crystal  case  method  remark  result
F⁻-induced Ge-Ge bond breaking in GeF3-GeH3 (a germanium cluster model) in water  3 additional explicit H₂O, etchant at 1 mol L⁻¹, associative reaction path  LC-ωPBE-D3(BJ)/SMD//B3LYP-D4  this method missed its lab check; ωB97M-V's barriers for Ge and SiGe are far above those from measured etch rates  Gibbs free energy barrier at 25 °C (largest rise from the reactants or any preceding minimum) 154.1 kJ mol⁻¹; common logarithm of the transition-state theory (TST) rate per bond per second in 1 molar etchant at 25 °C -14.2
Si-O bond breaking by H2F3⁻(aq) in SiO2 modeled as a Si(OSiH3)2(OH)-OSiH3 cluster  3 additional explicit H₂O, etchant at 1 mol L⁻¹, associative reaction path  r²SCAN-D4/SMD//B3LYP-D4  this method missed its lab check  Gibbs free energy barrier at 25 °C (largest rise from the reactants or any preceding minimum) 39.9 kJ mol⁻¹; common logarithm of the transition-state theory (TST) rate per bond per second in 1 molar etchant at 25 °C 5.8
Si etch reaction in which HF2⁻(aq) accompanied by NH4⁺(aq) cleaves the Si-Si bond of the model cluster Si(SiH3)F2-SiH3  associative route in 1 M pre-associated etchant with 3 extra explicit solvent waters, an alternative to the lowest-lying route located  r²SCAN-D4/SMD//B3LYP-D4  this method missed its lab check; rough, as a constrained structure stands in for a saddle  Gibbs free energy barrier at 25 °C (largest rise from the reactants or any preceding minimum) 65.6 kJ mol⁻¹
In-N bond breaking by H2O in the water-solvated In(OH)2(H2O)-NHIn(OH)2(H2O) cluster model of InN  pure-water hydrolysis, 3 explicit water molecules added  LC-ωPBE-D3(BJ)/SMD//B3LYP-D4  this method missed its lab check; the metal has fewer neighbors than in many solids, so may react far more easily than its film; the metal may hold too few waters; ωB97M-V's barriers on metals are below measured ones; forms with a further bridge, which can be much lower, were left out  Gibbs free energy barrier at 25 °C (largest rise from the reactants or any preceding minimum) 61.2 kJ mol⁻¹; log10 of the Eyring rate constant per bond (s⁻¹) in pure water at 25 °C 2.1
acid hydrolysis of the Si–C bond in Si(OH)3-CH(SiH3)2 (a cluster model of SiC or SiCO) by H3O⁺ in aqueous solution  dissociative reaction path, 1 M etchant, 3 added explicit waters  r²SCAN-D4/SMD//B3LYP-D4  this method missed its lab check; probably too high, as the hydronium must stay beside the bond  Gibbs free energy barrier at 25 °C (largest rise from the reactants or any preceding minimum) 161.4 kJ mol⁻¹; common logarithm of the transition-state theory (TST) rate per bond per second in 1 molar etchant at 25 °C -15.5
the aqueous cleavage of the Ge-O bond of Ge(OH)3-OSiH3 (a cluster model of SiGe's oxide) by H2PO4⁻  3 further explicit waters, etchant at 1 mol/L, associative path  LC-ωPBE-D3(BJ)/SMD//B3LYP-D4  this method missed its lab check  Gibbs free energy barrier at 25 °C (largest rise from the reactants or any preceding minimum) 30.2 kJ mol⁻¹; common logarithm of the transition-state theory (TST) rate per bond per second in 1 molar etchant at 25 °C 7.5
aqueous scission of the silicon–oxygen bond in Si(OH)F2-OSiH3 (a molecular model for SiO2) by H3PO4 in the presence of H3O⁺  associative route in 1 M pre-associated etchant with 3 extra explicit solvent waters  ωB97M-V/SMD//B3LYP-D4  this method missed its lab check  Gibbs free energy barrier at 25 °C (largest rise from the reactants or any preceding minimum) 55.9 kJ mol⁻¹; log10 of the Eyring rate constant per bond (s⁻¹) at 25 °C and 1 M preassociated etchant 3.0
aqueous cleavage of the Zn-O bond of Zn(OH)(H2O)2-OSn(OH)3 (a cluster model of an oxide of In, Ga, Zn or Sn, such as IGZO or ITO) by H2O2 (keeping its O-O bond)  plus 3 explicit H2O, etchant conc. 1 M, route beginning with attachment of the incoming group to the metal  ωB97M-V/C-PCM//B3LYP-D4  this method missed its lab check; the metal has fewer neighbors than in many solids, so may react far more easily than its film; the metal may hold too few waters; ωB97M-V's barriers on metals are below measured ones; forms with a further bridge, which can be much lower, were left out  Gibbs free energy barrier at 25 °C (largest rise from the reactants or any preceding minimum) 29.4 kJ mol⁻¹; common logarithm of the transition-state theory (TST) rate per bond per second in 1 molar etchant at 25 °C 7.6
the aqueous oxidation of the Si-Si bond of Si(SiH3)2(OH)-SiH3 (a cluster model of silicon) by HO2⁻  no further explicit waters, etchant at 1 mol/L, an alternative to the lowest path found, multistep oxidation  ωB97M-V/C-PCM//B3LYP-D4  this method missed its lab check; rough, as a constrained structure stands in for a saddle; with so few waters the separated reactants lie too high, so the etchant seems too reactive  Gibbs free energy barrier at 25 °C (largest rise from the reactants or any preceding minimum) 50.5 kJ mol⁻¹
aqueous reaction between HF and Si(OH)3-Cl that breaks the Si–Cl bond  3 additional explicit water molecules, 1 M etchant, associative pathway, not the lowest path found  DLPNO-CCSD(T)/CBS//B3LYP-D4 plus ωB97M-V/SMD solvation  this method missed its lab check  Gibbs free energy barrier at 25 °C (largest rise from the reactants or any preceding minimum) 54.6 kJ mol⁻¹
the aqueous cleavage of the Si-N bond of Si(NHSiH3)2(NH2)-NHSiH3 (a cluster model of silicon nitride) by H3PO4  3 further explicit waters, etchant at 1 mol/L, associative path  PBE0-D3(BJ)/SMD//B3LYP-D4  this method missed its lab check; ωB97M-V's Si-N barriers are far below those from measured etch rates  Gibbs free energy barrier at 25 °C (largest rise from the reactants or any preceding minimum) 38.3 kJ mol⁻¹; common logarithm of the transition-state theory (TST) rate per bond per second in 1 molar etchant at 25 °C 6.1
aqueous cleavage of the B-N bond of B(OH)2-NHB(NH2)2 (a cluster model of boron nitride) by OH⁻  3 additional explicit H₂O, etchant at 1 mol L⁻¹, associative reaction path  r²SCAN-D4/SMD//B3LYP-D4  this method missed its lab check  Gibbs free energy barrier at 25 °C (largest rise from the reactants or any preceding minimum) 56.8 kJ mol⁻¹; common logarithm of the transition-state theory (TST) rate per bond per second in 1 molar etchant at 25 °C 2.8
hydrolytic Si–Si scission of SiH2(OH)-Si(SiH3)(GeH3)2, a cluster model for SiGe, in water  3 further explicit waters, in pure water, a second alternative to the lowest path found, associative path  PBE0-D3(BJ)/SMD//B3LYP-D4  this method missed its lab check; the vibrations don't confirm a saddle  Gibbs free energy barrier at 25 °C (largest rise from the reactants or any preceding minimum) 82.0 kJ mol⁻¹
aqueous oxidation of the Si-Si bond of SiF-Si under the dimer of a nine-atom cage cut from Si(100) and capped with H (a cluster model of silicon) by peracetic acid  stepwise oxidation mechanism, 3 additional explicit waters, etchant concentration 1 mol/L  PBE0-D3(BJ)/SMD//B3LYP-D4  this method missed its lab check  Gibbs free energy barrier at 25 °C (largest rise from the reactants or any preceding minimum) 67.7 kJ mol⁻¹; common logarithm of the transition-state theory (TST) rate per bond per second in 1 molar etchant at 25 °C 0.9
aqueous cleavage of the Ge-H bond of GeH(GeH3)2-H (a cluster model of germanium) by water (helped by ethylenediamine)  plus 3 explicit H2O, etchant conc. 1 M, proceeding directly with no adduct on a path other than the lowest found  PBE0-D3(BJ)/SMD//B3LYP-D4  this method missed its lab check; ωB97M-V's barriers for Ge and SiGe are far above those from measured etch rates  Gibbs free energy barrier at 25 °C (largest rise from the reactants or any preceding minimum) 148.9 kJ mol⁻¹
the aqueous cleavage of the Si-N bond of Si(OH)2-NH in the ring Si(OH)2NH(SiH2NH)2 (a cluster model of silicon nitride) by HF with H3O⁺  3 further explicit waters, etchant at 1 mol/L, its parts already together, an alternative to the lowest path found, associative path  ωB97M-V/SMD//B3LYP-D4  this method missed its lab check; rough, as a constrained structure stands in for a saddle; ωB97M-V's Si-N barriers are far below those from measured etch rates  Gibbs free energy barrier at 25 °C (largest rise from the reactants or any preceding minimum) 21.6 kJ mol⁻¹